Relaxed structures from a DFT study of Ag on In's site in InAlP2 (P-4m2)

They can include metastable forms and reference structures, such as a clean host or a free molecule. Learned potentials proposed many of the starting structures, and made any amorphous part.

A periodic cell (AgAl12In11P24, charge -2), relaxed in r2SCAN:
48
Lattice="-4.0164 -8.0328 -5.6938 4.0164 -8.0328 5.6938 -8.0328 4.0164 5.6938" pbc="T T T"
Al -2.057 -10.06 -2.859
Al -5.97 -6.007 -2.872
Al -2.054 -6 -2.861
P -1.989 -12.07 -1.557
P -6.027 -8.027 -1.559
P -2.006 -8.028 -1.564
P -6.032 -4.007 -1.546
P -1.993 -3.996 -1.546
In -8.102 -4.012 -0.051
In 0.001 -12.121 0.043
In -4.013 -8.034 -0.016
In -0.01 -8.03 -0.001
Ag -12.036 -4.018 -0.004
In -4.011 -3.997 -0.007
In 0.002 -3.94 0.044
P 0.008 -14.116 1.544
P -4.011 -10.042 1.535
P 0.002 -10.045 1.535
P -8.054 -6.013 1.546
P -4.024 -6.021 1.548
P -0.01 -6.015 1.536
P -8.048 -2.016 1.549
P -4.008 -1.994 1.558
P 0.002 -1.948 1.551
Al -2.001 -10.043 2.837
Al -6.045 -6.036 2.838
Al -2.006 -6.034 2.844
Al -6.03 -1.997 2.836
Al -1.959 -2.016 2.83
Al -6.019 -10.093 2.856
Al 1.997 -9.994 2.869
Al 1.988 -6.077 2.868
P -6.083 -12.056 4.133
P -6.035 -8.047 4.13
P -2.006 -8.039 4.142
P 2.075 -8.035 4.148
P -6.025 -4.018 4.13
P -2.012 -4.027 4.144
P -6.031 0.009 4.136
In 0.076 -8.031 5.646
In -4.022 -8.037 5.691
In -4.015 -4.021 5.702
In 0.02 -4.037 5.688
In -4.016 0.002 5.69
P -4.019 -6.03 7.244
P 0.021 -6.041 7.24
P -4.027 -2.007 7.244
Al -1.987 -5.985 8.545

A periodic cell (AgAl12In11P24, atomic moments summing to 1.1 μB), relaxed in r2SCAN:
48
Lattice="-4.0164 -8.0328 -5.6938 4.0164 -8.0328 5.6938 -8.0328 4.0164 5.6938" pbc="T T T"
Al -2.012 -10.029 -2.822
Al -6.029 -6.029 -2.824
Al -2.015 -6.03 -2.822
P -1.992 -12.062 -1.553
P -6.038 -8.028 -1.527
P -2.004 -8.031 -1.52
P -6.071 -4.015 -1.536
P -2.033 -4.007 -1.541
In -3.997 -12.058 -0.001
In -4.023 -8.032 0.016
Ag -12.041 -4.015 0.003
In -8.132 -4.013 -0.005
In -4.046 -4.01 0.016
In -0.006 -3.939 -0.002
P 0.009 -10.072 1.548
P 0.014 -5.997 1.544
P -8.057 -2.005 1.545
P -0.004 -14.132 1.587
P -4.003 -10.052 1.553
P -8.058 -6.017 1.551
P -4.014 -6.022 1.565
P -4.015 -1.999 1.561
P -0.002 -1.93 1.584
Al -6.035 -10.05 2.816
Al -1.997 -10.053 2.848
Al -6.037 -6.024 2.836
Al -1.99 -6.021 2.845
Al -6.043 -2.004 2.834
Al -2.008 -1.993 2.867
P -6.12 -12.058 4.089
P -6.014 -8.045 4.117
P -1.951 -8.037 4.129
P 2.104 -8.037 4.101
P -6.029 -4.016 4.124
P -1.992 -4.017 4.138
P -6.045 0.011 4.12
In -8.009 -8.111 5.691
In -3.989 -8.049 5.66
In 0.096 -8.038 5.684
In -8.019 -4.018 5.7
In -4.016 -4.014 5.67
In -4.045 0.019 5.683
P -4.018 -6.038 7.196
P 0.015 -6.031 7.24
P -4.014 -1.997 7.206
Al -6.001 -6.036 8.522
Al -2.023 -6.027 8.498
Al -5.997 -2.008 8.52

A periodic cell (AgAl12In11P24, charge +2), relaxed in r2SCAN:
48
Lattice="-4.0164 -8.0328 -5.6938 4.0164 -8.0328 5.6938 -8.0328 4.0164 5.6938" pbc="T T T"
Ag -4.019 -8.022 -5.685
Al -1.982 -10.007 -2.8
Al -1.991 -6.053 -2.795
Al -6.075 -6.043 -2.802
P -1.992 -12.061 -1.548
P -6.045 -8.024 -1.516
P -2.009 -8.035 -1.488
P -6.093 -4.023 -1.532
P -2.058 -4.015 -1.535
In -3.999 -12.044 0
In -4.036 -8.036 0.035
In -8.155 -4.02 0.026
In -4.067 -4.02 0.035
P -8.07 -2.002 1.539
P -0.012 -14.16 1.605
P -3.998 -10.059 1.568
P 0.011 -10.083 1.562
P -8.057 -6.028 1.558
P -4.007 -6.027 1.571
P 0.035 -5.993 1.551
P -4.027 -1.996 1.551
P -0.007 -1.9 1.597
Al -6.043 -10.025 2.798
Al -6.024 -6.019 2.837
Al -1.979 -6.001 2.837
Al -6.054 -2.012 2.829
Al -1.998 -10.063 2.859
Al -2.049 -1.97 2.883
P -6.165 -12.065 4.074
P -5.998 -8.046 4.115
P -1.923 -8.03 4.107
P 2.139 -8.042 4.083
P -6.027 -4.015 4.115
P -1.972 -4.003 4.125
P -6.053 0.007 4.105
In -3.963 -8.058 5.649
In -4.012 -4.009 5.643
In -7.991 -8.116 5.665
In 0.108 -8.038 5.699
In -8.001 -4.025 5.687
In -4.062 0.029 5.675
In -8.04 0.083 5.664
P -4.021 -6.037 7.165
P 0.004 -6.022 7.231
P -3.997 -1.995 7.182
Al -5.979 -6.08 8.493
Al -2.052 -6.054 8.468
Al -5.957 -1.975 8.489

A periodic cell (AgAl12In11P24, charge +2, atomic moments summing to 1.1 μB), relaxed in r2SCAN:
48
Lattice="-4.0164 -8.0328 -5.6938 4.0164 -8.0328 5.6938 -8.0328 4.0164 5.6938" pbc="T T T"
Al -6.229 -6.13 -2.915
P -2.058 -11.872 -1.564
P -6.05 -8.064 -1.56
P -6.001 -4.111 -1.642
P -1.996 -8.031 -1.506
P -1.995 -4.094 -1.459
In -8.029 -4.06 -0.076
In -4.051 -12.019 0.011
In -8.045 -8.01 0
In -4.051 -7.998 -0.004
Ag -11.662 -4.391 0.018
In -4.092 -4.067 0.022
P -0.74 -14.308 0.855
P -0.018 -10.118 1.541
P -3.989 -10.009 1.526
P -8.023 -6 1.537
P -7.933 -2.012 1.462
P -3.998 -2.044 1.543
P -3.991 -6.037 1.577
P 0.079 -6.077 1.655
P -0.053 -2.03 1.655
Al -2.026 -10.096 2.849
Al -5.984 -9.995 2.793
Al -6.015 -6.001 2.835
Al -10.032 -5.93 2.798
Al -1.977 -6.046 2.872
Al -2.044 -2.065 2.907
Al -5.981 -1.994 2.85
Al -9.553 -2.052 3.101
P -6.008 -11.976 4.057
P -1.908 -8.079 4.122
P -5.971 -8.012 4.116
P -6.026 -4 4.129
P -6.046 0.007 4.15
P -2.04 -4.06 4.175
P 2.273 -7.287 4.867
In -8.028 -8.037 5.547
In -3.944 -8.008 5.636
In -7.966 -4.025 5.732
In -4.051 -3.969 5.699
In -0.007 -8.022 5.8
In -7.948 -0.016 5.807
P -4.044 -6.006 7.228
P -3.997 -1.973 7.25
P -0.196 -5.982 7.26
Al -6.023 -6.511 8.259
Al -2.112 -5.998 8.603
Al -5.923 -1.824 8.612

A periodic cell (AgAl12In11P24, charge -1, atomic moments summing to 0.6 μB), relaxed in r2SCAN:
48
Lattice="-4.0164 -8.0328 -5.6938 4.0164 -8.0328 5.6938 -8.0328 4.0164 5.6938" pbc="T T T"
Al -6.01 -6.041 -2.852
Al -2.018 -10.03 -2.835
P -2.003 -12.071 -1.569
P -6.018 -4.024 -1.561
P -2.011 -3.997 -1.558
P -6.041 -8.033 -1.53
P -1.997 -8.024 -1.534
In -8.083 -4.012 -0.053
In -4.016 -8.03 0.001
In -4.018 -4.004 0.001
In -0.002 -3.918 0.001
Ag 0 -0.007 0.001
P 0.001 -10.08 1.525
P -4.007 -10.045 1.534
P -8.047 -6.004 1.549
P -0.002 -5.989 1.536
P -8.035 -2.013 1.539
P 0.017 -14.149 1.577
P -4.027 -6.019 1.553
P -4.019 -1.994 1.554
P -0.012 -1.917 1.592
Al -6.014 -10.085 2.841
Al -2.002 -10.055 2.832
Al 2.003 -10.008 2.845
Al -6.043 -6.026 2.845
Al -2.009 -6.029 2.84
Al -6.034 -1.993 2.839
Al 2.005 -6.073 2.853
Al -10.036 -2.005 2.852
Al -2.011 -2.002 2.86
P -6.074 -12.042 4.141
P -6.021 -8.051 4.119
P -2.004 -8.043 4.123
P 2.057 -8.047 4.143
P -6.022 -4.009 4.133
P -2.006 -4.026 4.14
P -6.031 0.024 4.129
In 0.052 -8.039 5.645
In -8.024 -8.128 5.688
In -4.012 -8.034 5.682
In -8.022 -4.016 5.703
In -4.015 -4.018 5.697
In 0.015 -4.032 5.69
In -4.037 0.01 5.706
P -4.014 -6.03 7.234
P 0.014 -6.043 7.229
P -4.02 -2.005 7.238
Al -1.993 -5.975 8.537

A periodic cell (AgAl12In11P24, charge +1, atomic moments summing to 0.5 μB), relaxed in r2SCAN:
48
Lattice="-4.0164 -8.0328 -5.6938 4.0164 -8.0328 5.6938 -8.0328 4.0164 5.6938" pbc="T T T"
Al -1.99 -10.006 -2.817
Al -6.061 -6.058 -2.825
P -2.007 -12.064 -1.567
P -6.068 -4.031 -1.558
P -2.055 -4.002 -1.554
P -6.052 -8.034 -1.52
P -2.007 -8.025 -1.509
In -4.032 -8.033 0.017
In -8.129 -4.014 -0.016
In -4.061 -4.019 0.014
Ag -0.003 -0.003 0.008
P -4.004 -10.056 1.542
P 0 -10.087 1.532
P -8.056 -6.014 1.545
P 0.014 -5.986 1.539
P -8.056 -2.004 1.531
P -4.033 -2 1.547
P 0.003 -14.161 1.595
P -4.019 -6.024 1.557
P -0.02 -1.902 1.603
Al -2.007 -10.064 2.836
Al -6.033 -10.042 2.796
Al -6.036 -6.02 2.831
Al -1.999 -6.018 2.834
Al -6.052 -2.002 2.828
Al -10.019 -2.024 2.877
Al -2.053 -1.985 2.875
P -6.13 -12.045 4.093
P 2.097 -8.05 4.101
P -6.007 -8.046 4.104
P -1.95 -8.043 4.106
P -6.027 -4.012 4.114
P -1.99 -4.017 4.125
P -6.052 0.022 4.107
In -3.983 -8.05 5.647
In -8.005 -8.123 5.65
In 0.078 -8.042 5.676
In -8.009 -4.019 5.683
In -4.019 -4.012 5.657
In 0.01 -4.022 5.686
In -4.063 0.024 5.682
In -8.048 0.094 5.654
P -4.023 -6.035 7.181
P 0.004 -6.033 7.224
P -4.013 -1.999 7.197
Al -6.005 -6.047 8.491
Al -2.037 -6.018 8.482
Al -5.987 -2.004 8.5

A periodic cell (AgAl12In11P24, charge +1, atomic moments summing to 0.6 μB), relaxed in r2SCAN with forces of up to 0.15 eV/Å left:
48
Lattice="-4.0164 -8.0328 -5.6938 4.0164 -8.0328 5.6938 -8.0328 4.0164 5.6938" pbc="T T T"
P -3.905 -6.132 -4.088
Al -1.98 -10.051 -2.803
Al -5.924 -6.117 -2.834
P -1.981 -12.069 -1.521
P -6.027 -8.12 -1.515
P -1.951 -8.079 -1.466
P -5.87 -4.152 -1.474
P -1.942 -4.027 -1.542
In -4.026 -7.908 -0.055
In -8.065 -7.95 -0.032
In -7.935 -3.962 -0.021
In -0.006 -12.129 0.075
In -3.886 -4.109 0.071
Ag -0.252 -0.013 0.152
P -8.047 -5.967 1.535
P -0.012 -10.088 1.594
P -0.009 -5.977 1.551
P -3.951 -2.076 1.571
P -7.991 -1.987 1.554
P 0.064 -1.955 1.601
P -4 -6.106 1.671
P -4.162 -10.546 2.031
Al -5.978 -1.943 2.838
Al -6.301 -9.74 2.853
Al -1.954 -6.092 2.903
Al 1.97 -6.036 2.855
Al -6.069 -5.927 2.874
Al -1.947 -2.082 2.863
Al -9.964 -2.038 2.902
Al -1.941 -10.168 2.991
P -5.416 -11.781 3.54
P 2.156 -8.063 4.054
P -5.999 0.121 4.078
P -1.938 -8.11 4.167
P -6.048 -7.883 4.214
P -1.971 -4.073 4.174
P -6.017 -3.931 4.156
In 0.174 -8.178 5.608
In -3.961 -8.022 5.685
In 0.041 -4.149 5.712
In -3.997 -3.992 5.687
In -7.969 0.085 5.682
In -7.976 -4.027 5.772
P 0.148 -6.196 7.18
P -3.981 -6.004 7.209
P -4.132 -1.927 7.17
Al -1.893 -5.992 8.358
Al -5.983 -6.047 8.526

A periodic cell (AgAl24In23P48, charge -2), relaxed in r2SCAN:
96
Lattice="0 8.0328 11.3876 8.0328 -12.0491 0 8.0328 12.0491 0" pbc="T T T"
In 4.001 -4.001 0.004
In 8.034 -4.02 0.014
In 12.066 -4.001 0.005
Ag 0.008 0.003 0.003
In 4.003 4.003 0.001
In 8.033 4.02 0.006
In 12.062 4.002 0.001
In 8.032 -8.106 0.052
In 8.033 8.109 0.054
P 8.032 -10.1 1.544
P 3.999 1.995 1.55
P 8.032 2.001 1.55
P 4.016 6.023 1.547
P 8.033 6.023 1.549
P 12.049 6.023 1.546
P 8.032 10.103 1.546
P 8.031 -6.025 1.553
P 3.998 -1.994 1.551
P 8.032 -2.003 1.559
P 12.066 -1.994 1.552
P 12.066 1.995 1.55
Al 6.005 -2.004 2.841
Al 10.056 -2.003 2.841
Al 1.952 2.02 2.825
Al 6.009 2.002 2.833
Al 10.053 2.003 2.833
Al 14.11 2.021 2.825
Al 6.027 6.019 2.849
Al 10.037 6.02 2.849
Al 6.077 10.032 2.829
Al 9.985 10.031 2.828
Al 6.024 -6.019 2.854
Al 10.038 -6.02 2.853
P 6.025 -4.008 4.148
P 10.043 -4.008 4.147
P 2.005 0.003 4.132
P 6.025 0.003 4.145
P 10.042 0.004 4.144
P 14.062 0.005 4.134
P 6.026 4.004 4.142
P 10.043 4.006 4.142
P 2.015 4.024 4.15
P 14.053 4.025 4.151
P 6.016 8.021 4.15
P 10.051 8.022 4.15
In 8.034 -8.018 5.698
In 8.034 -4.017 5.71
In 3.996 -0.002 5.686
In 8.033 -0.012 5.702
In 12.07 -0.002 5.686
In 4.017 4.024 5.699
In 8.034 4.017 5.696
In 12.051 4.026 5.701
In 4.02 8.028 5.709
In 8.033 8.032 5.688
In 12.047 8.028 5.71
In 8.034 12.05 5.683
P 4.019 2.006 7.246
P 8.032 2.01 7.25
P 12.045 2.007 7.246
P 4.016 10.049 7.24
P 8.032 10.041 7.246
P 12.047 10.049 7.241
P 8.031 14.055 7.247
P 8.033 -6.027 7.254
P 8.031 -2.007 7.252
P 4.02 6.017 7.252
P 8.033 6.025 7.251
P 12.044 6.018 7.254
Al 6.021 6.033 8.55
Al 6.019 10.034 8.541
Al 10.043 10.033 8.541
Al 6.016 -2.06 8.569
Al 10.045 -2.059 8.567
Al 6.022 1.996 8.556
Al 10.04 1.995 8.556
Al 10.042 6.032 8.551
Al 2.012 6.073 8.57
Al 14.052 6.074 8.571
Al 6.023 14.071 8.551
Al 10.038 14.071 8.55
P 6.039 -0.013 9.839
P 10.026 -0.013 9.84
P 1.994 4.027 9.841
P 6.027 4.016 9.843
P 10.041 4.015 9.843
P 14.073 4.027 9.842
P 1.94 8.033 9.842
P 6.018 8.036 9.849
P 14.132 8.032 9.845
P 6.025 12.05 9.837
P 10.041 12.05 9.836
P 10.05 8.035 9.85
In 3.93 8.034 11.341
In 12.137 8.033 11.342
In 8.034 8.031 11.378

A periodic cell (AgAl24In23P48, atomic moments summing to 1.1 μB), relaxed in r2SCAN:
96
Lattice="0 8.0328 11.3876 8.0328 -12.0491 0 8.0328 12.0491 0" pbc="T T T"
In 8.035 -8.123 0.014
In 4.004 -4.005 0
In 8.033 -4.038 0.004
In 12.063 -4.008 0.002
Ag 0.014 0 0.008
In 12.066 4.006 -0.001
In 8.037 8.125 0.01
P 8.036 -6.066 1.548
P 3.993 -1.996 1.549
P 8.032 -2.016 1.549
P 3.997 1.994 1.548
P 8.032 2.021 1.549
P 4.017 6.02 1.54
P 12.047 6.023 1.539
P 8.034 6.066 1.546
P 8.03 -10.126 1.586
P 12.07 -1.998 1.55
P 12.066 2 1.551
P 8.024 10.124 1.582
Al 6.019 -6.033 2.84
Al 10.046 -6.033 2.844
Al 6.011 -1.997 2.831
Al 10.05 -1.999 2.833
Al 6.013 2.007 2.835
Al 10.049 2.009 2.837
Al 6.022 6.032 2.843
Al 10.043 6.033 2.845
Al 1.999 1.988 2.865
Al 14.064 1.993 2.864
Al 6.033 10.05 2.868
Al 10.026 10.052 2.862
P 6.03 -4.012 4.12
P 10.041 -4.012 4.124
P 6.018 0.004 4.14
P 10.05 0.005 4.138
P 2.013 4.01 4.142
P 6.034 4.017 4.135
P 10.038 4.019 4.14
P 14.053 4.013 4.141
P 2.017 -0.009 4.179
P 14.05 -0.003 4.173
P 6.027 8.029 4.151
P 10.041 8.034 4.151
In 8.033 -4.018 5.676
In 4.027 0.001 5.716
In 8.034 0.015 5.673
In 12.043 0.005 5.708
In 4.025 4.017 5.691
In 8.034 4.025 5.702
In 12.047 4.018 5.695
In 4.011 8.028 5.687
In 8.033 8.032 5.701
In 12.061 8.027 5.686
In 8.03 12.039 5.716
In 8.032 16.051 5.68
P 8.04 -6.039 7.214
P 8.039 -1.995 7.205
P 8.035 2.009 7.243
P 4.014 6.025 7.241
P 12.052 6.029 7.249
P 4.01 10.033 7.24
P 12.064 10.023 7.247
P 8.031 14.058 7.248
P 4.022 2.015 7.254
P 12.045 2.014 7.255
P 8.031 6.033 7.262
P 8.036 10.025 7.266
Al 6.055 -2.016 8.524
Al 10.025 -2.016 8.521
Al 6.031 2.004 8.548
Al 1.996 6.032 8.526
Al 14.08 6.029 8.523
Al 6.014 10.038 8.545
Al 10.055 10.039 8.549
Al 6.026 14.063 8.549
Al 10.039 14.062 8.546
Al 10.036 2.002 8.55
Al 6.013 6.022 8.551
Al 10.046 6.023 8.553
P 6.039 -0.015 9.831
P 10.031 -0.016 9.835
P 2.001 4.028 9.831
P 6.021 4.011 9.845
P 10.047 4.01 9.845
P 14.071 4.032 9.833
P 1.912 8.036 9.796
P 5.997 8.033 9.844
P 10.071 8.033 9.848
P 14.158 8.031 9.809
P 6.024 12.05 9.838
P 10.053 12.051 9.839
In 3.923 8.031 11.366
In 8.031 8.034 11.382
In 12.137 8.034 11.373
In 4.01 12.037 11.386
In 8.038 12.074 11.385

A periodic cell (AgAl24In23P48, charge -1, atomic moments summing to 0.6 μB), relaxed in r2SCAN:
96
Lattice="0 8.0328 11.3876 8.0328 -12.0491 0 8.0328 12.0491 0" pbc="T T T"
In 8.041 -8.151 0.007
In 4.006 -4.002 0.002
In 8.035 -4.038 0.006
In 12.061 -4.004 0.003
Ag 0.006 -0.001 0.013
In 8.029 8.154 0.011
P 8.034 -6.077 1.534
P 4.005 -1.99 1.544
P 8.031 -2.012 1.55
P 12.053 -1.994 1.547
P 4.015 1.993 1.544
P 8.034 2.012 1.537
P 12.06 1.988 1.541
P 4.018 6.022 1.541
P 12.051 6.021 1.539
P 8.032 6.072 1.528
P 8.049 -10.141 1.586
P 8.02 10.142 1.589
Al 6.025 -6.035 2.84
Al 10.041 -6.033 2.84
Al 6.011 -2.007 2.837
Al 10.047 -2.008 2.838
Al 6.021 2.005 2.832
Al 10.048 2.004 2.827
Al 14.073 1.99 2.841
Al 6.027 6.03 2.837
Al 10.038 6.032 2.833
Al 10.024 10.06 2.845
Al 2.007 2 2.85
Al 6.027 10.049 2.854
P 6.027 -4.02 4.131
P 10.041 -4.02 4.131
P 6.029 0.002 4.139
P 10.039 0.003 4.137
P 2.019 4.016 4.145
P 6.032 4.014 4.13
P 10.039 4.014 4.125
P 14.06 4.009 4.138
P 6.021 8.027 4.142
P 10.043 8.034 4.134
P 2.023 0.004 4.16
P 14.051 0.001 4.159
In 8.037 -8.022 5.692
In 8.034 -4.02 5.695
In 4.023 -0.004 5.705
In 8.034 -0.011 5.697
In 12.048 0 5.698
In 4.028 4.022 5.695
In 8.036 4.016 5.688
In 12.045 4.017 5.683
In 4.016 8.03 5.696
In 8.035 8.034 5.686
In 12.049 8.031 5.691
In 8.036 12.05 5.693
P 8.03 -6.025 7.242
P 8.035 -2.014 7.24
P 8.034 2.008 7.243
P 12.045 2.012 7.245
P 4.02 6.024 7.243
P 8.031 6.023 7.239
P 12.038 6.017 7.231
P 4.023 10.043 7.235
P 8.036 10.038 7.242
P 12.053 10.035 7.242
P 8.034 14.061 7.244
P 4.024 2.011 7.25
Al 10.05 -2.056 8.544
Al 10.039 1.998 8.55
Al 6.024 6.028 8.543
Al 10.038 6.028 8.54
Al 14.044 6.067 8.543
Al 6.025 10.036 8.538
Al 10.044 10.034 8.54
Al 6.024 14.072 8.545
Al 10.04 14.075 8.548
Al 6.026 -2.07 8.555
Al 6.029 1.994 8.553
Al 2.008 6.079 8.554
P 6.036 -0.03 9.831
P 10.041 -0.023 9.828
P 2.002 4.043 9.834
P 6.027 4.011 9.84
P 10.043 4.013 9.839
P 14.062 4.037 9.831
P 1.946 8.044 9.843
P 6.022 8.034 9.838
P 10.05 8.031 9.838
P 14.128 8.015 9.846
P 6.025 12.054 9.832
P 10.048 12.053 9.831
In 3.95 8.035 11.335
In 12.121 8.027 11.334
In 8.035 8.03 11.37
In 4.011 12.036 11.386
In 12.063 12.033 11.386
In 8.036 12.073 11.382

A periodic cell (AgAl24In23P48, charge +1, atomic moments summing to 0.6 μB), relaxed in r2SCAN:
96
Lattice="0 8.0328 11.3876 8.0328 -12.0491 0 8.0328 12.0491 0" pbc="T T T"
In 4.01 -4.008 0.004
In 12.051 -4.011 0.004
In 4.014 4.011 0.002
In 12.058 4.012 0.001
Ag 8.04 12.044 0.027
P 8.033 -6.084 1.537
P 4 -1.996 1.547
P 8.029 -2.011 1.543
P 8.034 2.023 1.542
P 12.063 2.001 1.548
P 4.019 6.022 1.546
P 12.047 6.023 1.545
P 8.03 6.081 1.537
P 8.038 -10.149 1.604
P 12.057 -2.001 1.551
P 4.009 2 1.55
P 8.019 10.142 1.604
Al 6.019 -6.04 2.835
Al 10.043 -6.04 2.833
Al 6.014 -2 2.833
Al 10.04 -2.003 2.833
Al 6.021 2.014 2.837
Al 10.045 2.01 2.833
Al 6.022 6.041 2.84
Al 10.039 6.04 2.837
Al 2.022 1.984 2.872
Al 14.05 1.978 2.869
Al 6.008 10.06 2.875
Al 10.044 10.069 2.868
P 6.019 -4.019 4.119
P 10.047 -4.021 4.118
P 6.021 0.005 4.137
P 10.043 0.004 4.134
P 2.014 4.013 4.143
P 6.029 4.026 4.136
P 10.038 4.023 4.134
P 14.055 4.008 4.14
P 6.027 8.034 4.149
P 10.033 8.039 4.142
P 2.023 -0.003 4.191
P 14.045 -0.004 4.188
In 8.033 -4.014 5.659
In 4.039 0.004 5.724
In 8.033 0.018 5.669
In 12.029 0.009 5.713
In 0 4.003 5.677
In 4.024 4.014 5.696
In 8.033 4.021 5.692
In 12.042 4.01 5.688
In 4.009 8.037 5.687
In 8.032 8.03 5.7
In 12.053 8.036 5.681
In 8.032 12.046 5.72
P 8.031 -6.026 7.206
P 8.037 -2.001 7.204
P 8.032 2.008 7.246
P 4.01 6.033 7.243
P 12.05 6.028 7.239
P 4.011 10.039 7.248
P 4.024 2.015 7.264
P 12.043 2.015 7.262
P 8.031 6.023 7.255
P 8.034 10.028 7.261
P 12.065 10.023 7.256
P 8.034 14.067 7.255
Al 6.058 -2.016 8.523
Al 10.024 -2.014 8.514
Al 10.032 2.008 8.55
Al 1.984 6.038 8.519
Al 6.015 6.027 8.547
Al 10.044 6.028 8.546
Al 14.074 6.027 8.513
Al 6.017 10.038 8.547
Al 10.05 10.036 8.549
Al 6.025 14.066 8.548
Al 6.031 2.006 8.554
Al 10.039 14.07 8.553
P 6.036 -0.021 9.838
P 10.042 -0.018 9.833
P 2.004 4.043 9.838
P 6.023 4.016 9.843
P 10.043 4.016 9.842
P 14.057 4.037 9.836
P 1.899 8.042 9.808
P 5.988 8.034 9.845
P 10.077 8.031 9.848
P 14.164 8.025 9.815
P 6.02 12.054 9.837
P 10.052 12.052 9.835
In 8.043 -0.11 11.383
In 8.032 3.994 11.384
In 3.924 8.036 11.366
In 8.03 8.037 11.368
In 12.136 8.03 11.372
In 8.036 12.079 11.372
In 8.029 16.178 11.381

A periodic cell (AgAl12In11P24, charge +2), relaxed in HSE06:
48
Lattice="-4.0164 -8.0328 -5.6938 4.0164 -8.0328 5.6938 -8.0328 4.0164 5.6938" pbc="T T T"
P -4.026 -6.132 -4.063
Al -1.975 -6.054 -2.794
Al -6.085 -6.045 -2.794
P -1.999 -12.056 -1.542
P -6.035 -8.026 -1.508
P -2.011 -8.035 -1.488
P -6.108 -4.021 -1.526
P -2.064 -4.018 -1.531
Ag 0 -16.052 0.008
In -4.005 -12.042 0
In -4.03 -8.036 0.038
In -8.167 -4.018 0.029
In -4.072 -4.023 0.032
P -8.049 -6.028 1.543
P 0.036 -5.98 1.544
P -8.061 -1.998 1.529
P -4.028 -2.001 1.542
P -3.999 -10.06 1.565
P 0.01 -10.095 1.558
P -4.009 -6.027 1.566
P -0.006 -1.893 1.622
Al -6.048 -10.014 2.793
Al -6.025 -6.014 2.84
Al -1.98 -6.003 2.836
Al -6.05 -2.012 2.831
Al -2.001 -10.059 2.863
Al -9.998 -5.99 2.893
Al -2.059 -1.971 2.888
P -6.174 -12.067 4.047
P -5.997 -8.041 4.121
P -1.906 -8.027 4.118
P 2.147 -8.043 4.059
P -6.03 -4.012 4.129
P -1.974 -4.006 4.129
P -6.056 0.002 4.12
In -3.959 -8.057 5.643
In -4.01 -4.011 5.642
In -7.995 -8.127 5.657
In 0.121 -8.036 5.707
In -8.009 -4.024 5.692
In -4.055 0.025 5.673
In -8.047 0.096 5.66
P -4.019 -6.04 7.155
P 0 -6.018 7.228
P -4 -1.998 7.172
Al -5.973 -6.092 8.488
Al -2.056 -6.07 8.467
Al -5.954 -1.963 8.487

A periodic cell (AgAl12In11P24, charge +1, net moment 1 μB), relaxed in HSE06:
48
Lattice="-4.0164 -8.0328 -5.6938 4.0164 -8.0328 5.6938 -8.0328 4.0164 5.6938" pbc="T T T"
P -4.017 -6.141 -4.073
Al -6.076 -6.05 -2.819
P -2.011 -12.065 -1.566
P -2.053 -4.004 -1.553
P -6.045 -8.028 -1.516
P -2.007 -8.028 -1.509
P -6.073 -4.025 -1.547
In -4.028 -8.034 0.018
In -8.136 -4.015 -0.018
In -4.058 -4.016 0.01
Ag -0.009 -0.002 0.008
P -4.01 -10.054 1.539
P 0 -10.104 1.526
P -8.045 -6.013 1.534
P -4.021 -6.024 1.549
P 0.012 -5.968 1.528
P -8.047 -2.005 1.52
P -4.032 -1.998 1.536
P -0.014 -1.89 1.628
Al -2.01 -10.061 2.837
Al -6.038 -10.04 2.801
Al -6.034 -6.018 2.836
Al -2.002 -6.02 2.831
Al -6.048 -2.002 2.828
Al -10.004 -5.993 2.878
Al -10.004 -2.027 2.877
Al -2.062 -1.982 2.882
P -6.128 -12.054 4.078
P -6.012 -8.045 4.114
P -1.951 -8.041 4.115
P 2.097 -8.046 4.082
P -6.035 -4.008 4.126
P -1.988 -4.019 4.128
P -6.05 0.016 4.12
In -8.014 -8.143 5.645
In -3.985 -8.046 5.648
In 0.084 -8.041 5.668
In -8.016 -4.02 5.692
In -4.018 -4.014 5.655
In 0.009 -4.02 5.687
In -4.057 0.019 5.684
In -8.051 0.11 5.651
P -4.019 -6.034 7.176
P -0.002 -6.035 7.213
P -4.012 -2.003 7.188
Al -6.001 -6.05 8.489
Al -2.035 -6.031 8.485
Al -5.989 -2 8.493

A periodic cell (AgAl12In11P24, net moment 2 μB), relaxed in HSE06:
48
Lattice="-4.0164 -8.0328 -5.6938 4.0164 -8.0328 5.6938 -8.0328 4.0164 5.6938" pbc="T T T"
Al -2.003 -10.033 -2.82
Al -6.033 -6.025 -2.824
Al -2.008 -6.025 -2.819
P -1.991 -12.066 -1.548
P -6.033 -8.026 -1.529
P -2.001 -8.03 -1.524
P -6.076 -4.015 -1.523
P -2.023 -4.002 -1.536
In -3.997 -12.055 0.001
In -4.017 -8.032 0.01
In 0.007 -8.036 0.013
Ag -12.044 -4.012 0.004
In -8.142 -4.013 -0.008
In -4.039 -4.01 0.01
In -0.009 -3.925 0.006
P 0.003 -10.082 1.538
P -4.002 -10.046 1.547
P -8.05 -6.016 1.545
P 0.011 -5.988 1.534
P -8.054 -2.004 1.538
P -0.001 -14.132 1.601
P -4.016 -6.023 1.555
P -4.015 -1.999 1.551
P 0 -1.926 1.601
Al -6.035 -10.046 2.814
Al -6.034 -6.023 2.843
Al -1.993 -6.02 2.843
Al -6.04 -2.003 2.834
Al -1.998 -10.053 2.853
Al -2.013 -1.997 2.87
P -6.123 -12.059 4.077
P -6.02 -8.046 4.126
P -1.95 -8.035 4.137
P 2.106 -8.04 4.086
P -6.034 -4.012 4.135
P -1.993 -4.02 4.148
P -6.051 0.009 4.13
In -8.015 -8.123 5.694
In -3.991 -8.049 5.658
In 0.104 -8.039 5.677
In -4.017 -4.02 5.673
In -4.042 0.018 5.681
P -4.018 -6.043 7.196
P 0.013 -6.036 7.231
P -4.015 -2 7.2
Al -6.006 -6.04 8.515
Al -2.022 -6.034 8.499
Al -6 -2.006 8.515
